## RbTlS5 (space group Cm), Cl substituting for S (site 3 of 3), 1 in every 20 substituted
optPBE-vdW results
remark: doubtful: it includes the strain energy of another functional's geometry
substitution energy E_sub: 0.0 eV

## B5P2AsSb2 (space group R3m), Sn substituting for Sb (site 2 of 2), 1 in 6
PET-OMat-S (machine-learned potential) results
substitution energy E_sub: 0.5 eV

## SrAgP (space group P63/mmc), Cs substituting for Sr, 1 in every 18 substituted
vdW-DF-cx results
remark: doubtful: it includes the strain energy of another functional's geometry
substitution energy E_sub: 2.1 eV

## PdSi2P3 (space group Imm2), C substituting for P (next to 2 Pd and 2 Si), 1 in 15
HSE06 results
substitution energy E_sub: 2.0 eV

## CaZn3Al (space group I4mm), Ni substituting for Zn (4-fold site), 1 in every 15 substituted
HSE06 results
substitution energy E_sub: -0.1 eV

## Pb8Sn2Se5Te5 (space group P1), S substituting for Te (site 2 of 5), 1 in 10
HSE06 results
remark: doubtful: it includes the strain energy of another functional's geometry
substitution energy E_sub: 0.1 eV

## B20 CoSi (space group P213), V substituting for Co, 1 in 16
MS-PBEl results
remark: doubtful: it includes the strain energy of another functional's geometry
substitution energy E_sub: 1.5 eV

## Be17Zr2 (space group R-3m), Na substituting for Zr, 1 in every 4 substituted
HSE06 results
remark: doubtful: it includes the strain energy of another functional's geometry
substitution energy E_sub: 4.3 eV

## CaZn2P2 (space group P-3m1), Ge substituting for P, 1 in every 12 substituted
optB88-vdW results
remark: doubtful: it includes the strain energy of another functional's geometry
substitution energy E_sub: 1.6 eV

## Mg8SiGe3 (space group Pm-3m), Bi substituting for Ge, 1 in 6
BEEF-vdW results
substitution energy E_sub: 0.8 eV

## MnFeAs (space group P-62m), P substituting for As (next to 6 Fe and 3 Mn), 1 in 9
r²SCAN results
substitution energy E_sub: -1.3 eV

## LiLuC2O6 (space group R-3), Zn substituting for Li, 1 in every 4 substituted
HSE06 results
remark: doubtful: it includes the strain energy of another functional's geometry
substitution energy E_sub: 5.3 eV

## CuZnAs (space group Cmc21), S substituting for As, 1 in 8
PBEsol results
remark: doubtful: this method may have relaxed the cell to another structure than the given one
substitution energy E_sub: -0.1 eV

## CdGa5Al5O16 (space group Cm), Sn substituting for Ga (site 3 of 4), 1 in every 5 substituted
r²SCAN results
substitution energy E_sub: 3.2 eV

## In2Ga2PSb3 (space group Amm2), Si substituting for Ga (next to 4 Sb), 1 in every 8 substituted
SCAN+rVV10 results
remark: doubtful: it includes the strain energy of another functional's geometry
substitution energy E_sub: 1.0 eV

## ZrRh3B (space group Pm-3m), Cu substituting for Rh, 1 in every 24 substituted
r2SCAN+rVV10 results
substitution energy E_sub: 2.2 eV

## WAl5 (space group P6322), Bi substituting for Al (site 3 of 3), 1 in every 30 substituted
r²SCAN results
substitution energy E_sub: 3.2 eV

## In3Se4 (space group P-43m), P substituting for Se, 1 in every 16 substituted
r2SCAN+SOC results
remark: doubtful: it includes the strain energy of another functional's geometry
substitution energy E_sub: 0.2 eV

## Ca3AuAl3Ge2 (space group P31m), Tl substituting for Al, 1 in every 9 substituted
r²SCAN results
substitution energy E_sub: 0.7 eV

## Ca3Mg4Ge4 (space group C2/m), Al substituting for Ge (6-fold site), 1 in 12
optPBE-vdW results
remark: doubtful: it includes the strain energy of another functional's geometry
substitution energy E_sub: 1.1 eV

## nickel trialuminide (space group Pmmm), Zn substituting for Al (next to 10 Al and 2 Ni), 1 in every 24 substituted
PET-OMAD-S (machine-learned potential) results
substitution energy E_sub: -0.1 eV

## niobium(II) oxide (space group Pm-3m), Ba substituting for Nb, 1 in every 12 substituted
LDA results
remark: doubtful: it includes the strain energy of another functional's geometry
substitution energy E_sub: 3.7 eV

## BeCdGeO4 (space group I-4), Bi substituting for Ge, 1 in 5
PBEsol results
substitution energy E_sub: 3.8 eV

## A15 Nb3Si (space group Pm-3n), Cu substituting for Nb, 1 in every 24 substituted
r²SCAN results
substitution energy E_sub: 0.6 eV